With PBEsol on r2SCAN geometries, we obtain for Si_Mo in a-Mo₂C (site average) (remark: not checked against measurements; a learned potential made the glass; some hops differ from the host atom's; only 2 sites gave a value; sites were chosen for an easy hop of the host's atom) an activation energy of the vacancy hop relative to that of Mo itself (difference in barriers minus vacancy binding) of -0.59 eV.